adsorbed COH on Ru(0001) with preadsorbed O at 9.8 atoms/nm² (lateral cell area: 1.02 nm²) was studied in rev-vdW-DF2, where its net Bader charge on the adsorbate equals -0.14 e, its work function change on adsorption equals -0.42 eV and its highest harmonic wavenumber of the adsorbate equals 3514 cm-1.